{"compound": "HfO2(-111) (monoclinic, hydroxylated, 2.3 terminal OH nm⁻² + 2.3 bridging OH nm⁻²)", "system": "surface Hf atom (bonded to 6 O, and to O of the adsorbate; 1.8 Å below the adsorbate-free surface's top heavy atom) beside intact adsorbed tBuOH, at a coverage of 0.76/nm²", "method": "HSE06 ΔSCF on r²SCAN+rVV10 geometries", "remark": "its lab check passed, but had no case like this; less sure for a transition metal in a compound", "Hf 4f7/2 binding energy shift relative to the substrate peak [eV]": 0.27}